DFT results

Crystal	Space group	Method	Result
monoclinic S1 Se1 Sn1	Pc, no. 7	r2SCAN+D3(BJ)	ρ 4.317 g/cm3; mean nearest-neighbour distance 2.459 angstrom; cell length a 6.289 angstrom; unit-cell edge length b 8.833 angstrom; length of lattice vector c 6.471 angstrom; ∠(a, c) of the conventional cell 100.5 deg
BaSrRu2O6	Imm2	r²SCAN	ρ 6.890 g/cm3; mean nearest-neighbour distance 2.118 angstrom; cell length a 5.619 angstrom; unit-cell edge length b 7.933 angstrom; length of lattice vector c 5.656 angstrom; average distance from Sr to its 5 nearest neighbors 2.625 angstrom